Task: estimate the vdW-DF-cx result for a neutral C vacancy in Hf3CN2 (space group P-3m1) (24-atom cell, from the pure elements) (remark: doubtful: it includes the strain energy of another functional's geometry).
Answer: defect formation energy 2.25 eV

Q: What does vdW-DF-cx give for a neutral Cs vacancy in cesium hexaiodostannate(IV) (space group Fm-3m) (36-atom supercell, elemental reference states) (remark: doubtful: it includes the strain energy of another functional's geometry)?
A: The defect formation energy is 5.15 eV.

Task: estimate the PET-OMat-S (machine-learned potential) result for a neutral Pb vacancy in rock-salt PbSe (space group Fm-3m) (32-atom cell, Pb-rich).
Answer: defect formation energy 1.94 eV

Task: estimate the WC result for a neutral F vacancy in rhombohedral LaOF (space group R-3m) (24-atom cell, from the pure elements) (remark: doubtful: it includes the strain energy of another functional's geometry).
Answer: defect formation energy 6.61 eV

Task: estimate the DFT (PBE) result for a neutral Ga-on-P antisite in GaAlNP (space group R3m) (28-atom cell, from the pure elements).
Answer: defect formation energy 2.81 eV

Q: What does TPSS give for a neutral Si vacancy (site 1 of 4) in PbGeSi4 (space group P3m1) (24-atom cell, from the pure elements) (remark: doubtful: it includes the strain energy of another functional's geometry)?
A: The defect formation energy is 1.76 eV.

Q: What does DFT (PBEsol) give for a neutral In vacancy in ScInN2 (space group R-3m) (28-atom cell, from the pure elements) (remark: doubtful)?
A: The defect formation energy is 4.76 eV.

Task: estimate the rVV10 result for neutral interstitial H in trigonal elemental selenium (27-atom supercell at +3% equibiaxial strain parallel to (0001), pure elements as reservoirs).
Answer: defect formation energy 0.87 eV

Task: estimate the DFT-LDA result for a neutral C vacancy (site 1 of 6) in SnSi5C6 (space group P3m1) (48-atom cell, from the pure elements) (remark: doubtful: it includes the strain energy of another functional's geometry).
Answer: defect formation energy 3.07 eV

Task: estimate the SevenNet-0 (machine-learned potential) result for a neutral C antisite on the Hf site in C3Hf2W2 (space group R-3m) (28-atom supercell, elemental reference states).
Answer: defect formation energy 2.99 eV

Q: What does DFT (PBE) give for a neutral O vacancy (site 5 of 8) in Al3Be2GaO8 (space group Pm) (42-atom supercell, elemental reference states)?
A: The defect formation energy is 6.15 eV.

Task: estimate the DFT-LDA result for a neutral B vacancy (site 1 of 2) in B4CrFe (space group P-6m2) (24-atom supercell, elemental reference states) (remark: doubtful: it includes the strain energy of another functional's geometry).
Answer: defect formation energy 2.91 eV

Q: What does DFT (PBE) give for a neutral S antisite on the Sn site in stannite-type Cu2HgS4Sn (32-atom supercell, elemental reference states)?
A: The defect formation energy is 2.92 eV.

Q: What does DFT (r2SCAN) give for a neutral Cu antisite on the Si site in AlCuSe4Si (space group I-4) (35-atom supercell, elemental reference states) (remark: doubtful: it includes the strain energy of another functional's geometry)?
A: The defect formation energy is 2.20 eV.

Task: estimate the DFT (PBEsol) result for a neutral O vacancy (site 2 of 4) in O7ScSi2Y (space group C2) (33-atom supercell, elemental reference states).
Answer: defect formation energy 6.08 eV

Q: What does PBE+D3(BJ) give for a neutral Se-on-S antisite (site 3 of 4) in WSSe (space group P3m1) (36-atom cell, from the pure elements)?
A: The defect formation energy is 0.53 eV.